| compound | case | functional | remark | result |
|---|---|---|---|---|
| N incorporated interstitially just under the mixed Ni–Si termination of NiSi(010) | lattice parameters b < a < c, adsorbed N at 5.2 atoms/nm² (3 per cell), the weakest-bound one placed in its lowest-energy site up to 2.15 Å deep, others left on the surface | rev-vdW-DF2 | - | N height above the topmost atoms of the clean surface -0.27 Å; N–Si nearest-neighbour distance 1.74 Å; N–Ni nearest-neighbour distance 1.88 Å; d(N–N) to the nearest other atom of the adlayer 2.58 Å; Bader charge on N -1.78 e |
| transition state for diffusion of N into the Mo/Si-terminated tetragonal MoSi2(110) surface | 9.3 N nm⁻² adsorbed layer with 5 atoms per cell, most weakly bound atom, between its lowest-energy site at depth 0 to 2.15 Å and that at depth 2.15 to 4.3 Å, other atoms of the layer left on the surface | rev-vdW-DF2 | the layer reconstructs the surface, and other reconstructions may be lower | N height above the topmost atoms of the clean surface -1.87 Å; N–Si nearest-neighbour distance 1.72 Å; N–Mo nearest-neighbour distance 2.24 Å; d(N–N) to the nearest other atom of the adlayer 3.07 Å; Bader charge on N -1.91 e |
| interstitially dissolved nitrogen just under the stepped (10-15) face of ruthenium | N coverage 4.9 atoms/nm² (5 per cell), most weakly bound atom at its most stable site 2.15–4.3 Å below the surface, the rest staying adsorbed | rev-vdW-DF2 | - | N height above the topmost atoms of the clean surface -4.44 Å; N–Ru nearest-neighbour distance 1.86 Å; d(N–N) to the nearest other atom of the adlayer 5.47 Å; Bader charge on N -0.91 e |
| atomic N on the Co/Si-terminated CoSi(100) surface | the most weakly bound atom of an adsorbed layer of 10.3 N atoms/nm² (8 per cell), with the others left on the surface, most stable site | rev-vdW-DF2 | metastable, as a structure with another adatom moved lies over 1 eV lower | N height above the topmost atoms of the clean surface 1.04 Å; N–Si nearest-neighbour distance 1.74 Å; N–Co nearest-neighbour distance 2.04 Å; d(N–N) to the nearest other atom of the adlayer 2.59 Å; Bader charge on N -1.70 e |